| Compound | Symmetry | Case | Functional | Remark | Result |
|---|---|---|---|---|---|
| monoclinic ZrO2 | P21/c | Cr on Zr's site, charge +1, spin 1/2, about C1 symmetry, nucleus: Zr with 7 O at 2.03 to 2.30 Å, 3.13 Å from the atom with the most spin | PBEsol on HSE06 geometries | - | net spin within the atom's Voronoi cell 0.007 electrons |
| hexagonal GaN | - | F_N-F_N complex, charge +1, spin 1/2, about C1 symmetry, nucleus: F with 2 Ga at 1.94 to 2.02 Å and 1 F at 2.22 Å, part of the defect, 4.18 Å from the atom with the most spin | r²SCAN on HSE06 geometries | this charge is never the stable one | net spin within the atom's Voronoi cell 0.001 electrons |
| monoclinic HfO2 | P21/c | Ba on Hf's site next to Zr on Hf's site, charge -1, spin 1/2, about C1 symmetry, nucleus: Hf with 7 O at 2.04 to 2.21 Å, 2.16 Å from the atom with the most spin | DFT-HSE06 | this charge is never the stable one | net spin within the atom's Voronoi cell -0.007 electrons; integrated p spin density inside the atomic PAW sphere -0.001 electrons; Nd↑ − Nd↓ in the atom's PAW sphere -0.006 electrons |
| 4H-SiC | - | vanadium-on-silicon substitution, 4H polytype, charge -1, spin 1, on the quasi-cubic site of Si, about C3v symmetry, nucleus: C with 4 Si at 1.90 to 1.91 Å, 3.06 Å from the atom with the most spin | r²SCAN on HSE06 geometries | - | net spin within the atom's Voronoi cell -0.002 electrons |
| zincblende SiGe | F-43m | vanadium interstitial, an ordered alloy, charge +2, spin 3/2, about Td symmetry, nucleus: Si with 4 Ge at 2.39 to 2.47 Å and 1 V at 2.51 Å, 2.51 Å from the atom with the most spin, mean of 4 alike | DFT-HSE06 | - | net spin within the atom's Voronoi cell 0.012 electrons; PAW-sphere s spin population of the atom -0.006 electrons; integrated p spin density inside the atomic PAW sphere -0.018 electrons; Nd↑ − Nd↓ in the atom's PAW sphere 0.010 electrons |
| diamond-cubic Ge | Fd-3m | vacancy of Ge next to interstitial H, at the measured lattice, charge -2, spin 1/2, about Cs symmetry, nucleus: Ge with 4 Ge at 2.46 to 2.54 Å, 2.54 Å from the atom with the most spin, mean of 2 alike | DFT-HSE06 | probably depends on the cell's size; sensitive to the k-mesh | net spin within the atom's Voronoi cell 0.067 electrons; PAW-sphere s spin population of the atom 0.008 electrons; integrated p spin density inside the atomic PAW sphere 0.031 electrons; Nd↑ − Nd↓ in the atom's PAW sphere 0.002 electrons |
| beta-Si3N4 | P6_3/m | Pb_Si center, charge -1, spin 1/2, about Cs symmetry, nucleus: Pb with 4 N at 2.12 to 2.15 Å, part of the defect and with the most spin | DFT-HSE06 | this charge is never the stable one | net spin within the atom's Voronoi cell 0.293 electrons; PAW-sphere s spin population of the atom 0.261 electrons; integrated p spin density inside the atomic PAW sphere -0.022 electrons; Nd↑ − Nd↓ in the atom's PAW sphere 0.003 electrons |
| θ-Al2O3 | C2/m | v_O-v_O complex, charge +1, spin 1/2, on the O site with 3 Al at a mean 1.83 Å and the O site with 3 Al at a mean 1.79 Å, about C1 symmetry, nucleus: Al with 2 O at 1.78 to 1.81 Å, with the most spin | DFT-HSE06 | this charge is never the stable one | net spin within the atom's Voronoi cell 0.290 electrons; integrated p spin density inside the atomic PAW sphere 0.055 electrons; Nd↑ − Nd↓ in the atom's PAW sphere 0.007 electrons |
| cubic Y2O3 | Ia-3 | Zr on Y's site next to a vacancy of Y, charge -1, spin 1/2, on the Y site with 6 O at a mean 2.28 Å and the Y site with 6 O at a mean 2.28 Å, about C1 symmetry, nucleus: Y with 6 O at 2.23 to 2.32 Å, 2.3 Å from the atom with the most spin | DFT-HSE06 | this charge is never the stable one | net spin within the atom's Voronoi cell -0.006 electrons; PAW-sphere s spin population of the atom -0.001 electrons; integrated p spin density inside the atomic PAW sphere -0.004 electrons; Nd↑ − Nd↓ in the atom's PAW sphere -0.008 electrons; f-electron spin density integrated over the atomic PAW sphere 0.001 electrons |
| HfZrO4 | Pc | Sc on Hf's site next to interstitial H, polar orthorhombic phase, Hf and Zr in alternate (001) planes, charge +1, spin 1/2, about C1 symmetry, nucleus: O with 1 Hf at 2.03 Å, 1 Sc at 2.11 Å and 1 Zr at 2.16 Å, 2.65 Å from the atom with the most spin | r²SCAN on HSE06 geometries | - | net spin within the atom's Voronoi cell 0.084 electrons |
| hexagonal La2O3 | - | Si_La-v_O complex, charge 0, spin 1/2, on the O site with 4 La at a mean 2.39 Å, about Cs symmetry, nucleus: Si with 3 O at 1.71 to 1.74 Å, part of the defect, 3.96 Å from the atom with the most spin | r²SCAN on HSE06 geometries | this charge is never the stable one | net spin within the atom's Voronoi cell 0.015 electrons |
| diamond cubic Si | Fd-3m | Au_Si-Cr_i complex, charge 0, spin 3/2, about C3v symmetry, nucleus: Au with 4 Si at 2.32 to 2.50 Å and 1 Cr at 2.61 Å, part of the defect, 2.61 Å from the atom with the most spin | PBEsol on HSE06 geometries | may be spin-contaminated; sensitive to the k-mesh | net spin within the atom's Voronoi cell -0.088 electrons |
| zincblende InP | - | P_In-v_In complex, charge 0, spin 1/2, about Cs symmetry, nucleus: P with 4 In at 2.56 to 2.57 Å, 4.06 Å from the atom with the most spin | PBEsol on HSE06 geometries | a lower, rearranged state exists | net spin within the atom's Voronoi cell 0.044 electrons |
| wurtzite ZnO | P63mc | Ag on Zn's site next to N on O's site, charge +1, spin 1/2, about Cs symmetry, nucleus: Ag with 1 N at 2.12 Å, 2 O at 2.32 to 2.33 Å and 1 Zn at 2.71 Å, part of the defect, 2.12 Å from the atom with the most spin | DD-PBE0 on HSE06 geometries | this charge is never the stable one; the ground state is unsure | net spin within the atom's Voronoi cell -0.039 electrons |
| wurtzite AlN | P6_3mc | Zn_Al-Zr_Al complex, charge -1, spin 1/2, about Cs symmetry, nucleus: Zr with 5 N at 1.99 to 2.70 Å, part of the defect and with the most spin | PBEsol on HSE06 geometries | - | net spin within the atom's Voronoi cell 0.551 electrons |
| zircon (ZrSiO4) | - | v_O-v_Si complex, charge -3, spin 1/2, about Cs symmetry, nucleus: Zr with 7 O at 2.14 to 2.30 Å, with the most spin | DD-PBE0 on HSE06 geometries | - | net spin within the atom's Voronoi cell 0.517 electrons |
| alpha-quartz SiO2 | - | Sn_Si-Cu_i complex, charge 0, spin 1/2, about C1 symmetry, nucleus: Sn with 4 O at 1.96 to 2.11 Å, part of the defect and with the most spin | PBEsol on HSE06 geometries | this charge is never the stable one | net spin within the atom's Voronoi cell 0.406 electrons |
| tetragonal rutile SnO2 | - | Al_Sn-Zn_Sn complex, charge -2, spin 1/2, about Cs symmetry, nucleus: Sn with 6 O at 2.02 to 2.09 Å, 4.8 Å from the atom with the most spin | DFT-HSE06 | - | net spin within the atom's Voronoi cell -0.001 electrons |
| monoclinic Ga2O3 | - | Fe_Ga-Zn_Ga complex, charge +1, spin 3/2, on the Ga site with 4 O at a mean 1.84 Å and the Ga site with 6 O at a mean 2.00 Å, about C1 symmetry, nucleus: Ga with 6 O at 1.91 to 2.16 Å, 3.09 Å from the atom with the most spin | r²SCAN on HSE06 geometries | the ground state is unsure | net spin within the atom's Voronoi cell 0.007 electrons |
| zincblende GaAs | F-43m | Sn_Ga-v_Ga complex, charge 0, spin 1, about Cs symmetry, nucleus: As with 3 Ga at 2.44 to 2.46 Å, 3.71 Å from the atom with the most spin, mean of 2 alike | r²SCAN on HSE06 geometries | probably depends on the cell's size | net spin within the atom's Voronoi cell 0.291 electrons |
| C | Fd-3m | Mg_C-S_C complex, charge -1, spin 1/2, about Cs symmetry, nucleus: C with 3 C at 1.52 to 1.54 Å and 1 S at 1.71 Å, 1.71 Å from the atom with the most spin, mean of 2 alike | r²SCAN on HSE06 geometries | this charge is never the stable one; probably depends on the cell's size | net spin within the atom's Voronoi cell 0.017 electrons |
| HfSiO4 | I41/amd | Sn on Hf's site, charge +1, spin 1/2, about C1 symmetry, nucleus: Si with 4 O at 1.61 to 1.66 Å, 2.94 Å from the atom with the most spin | r²SCAN on HSE06 geometries | - | net spin within the atom's Voronoi cell -0.005 electrons |
| c-In2O3 | - | N_O-Zn_In complex, charge +3, spin 1/2, on the In site with 6 O at a mean 2.19 Å, about C1 symmetry, nucleus: In with 5 O at 2.07 to 2.17 Å, 3.69 Å from the atom with the most spin | r²SCAN on HSE06 geometries | - | net spin within the atom's Voronoi cell 0.001 electrons |
| zincblende GaP | - | Mg_Ga-Mg_Ga complex, charge -1, spin 1/2, about C2v symmetry, nucleus: Ga with 4 P at 2.35 to 2.37 Å, 5.97 Å from the atom with the most spin, mean of 2 alike | DD-PBE0 on HSE06 geometries | probably depends on the cell's size | net spin within the atom's Voronoi cell 0.009 electrons |